Calculated properties

compound & symmetry & case & functional & result \\
\hline
ordered PtSe$_{0.125}$S$_{0.875}$ & P1 & ε_[010] = -1.6%, uniaxial & r2SCAN meta-GGA & energy difference ΔE with respect to the unstrained lattice 2.001 meV/atom; uniaxial normal stress (compression negative) -2.244 GPa \\
C$_{12}$H$_{16}$CdN$_{2}$O$_{8}$ & C2/m & at 4.5 GPa & rVV10 & electron effective mass 1.53 m_e \\